Computed values

LaO₆RbTi₂ [P4/mmm] by GGA-PBE → atomic volume 12.4 Å3/atom
MoO₆Te [Pmn2₁] by LAK (remark: doubtful: it includes the strain energy of another functional's geometry) → formation energy -1.42 eV atom⁻¹